Computed values

* Mg3SiPN5 (Pna21, no. 33), compare: mixture: BEEF-vdW against the same mixture relaxed again E(compound) − E(competing-phase mixture) in BEEF-vdW 5 meV per atom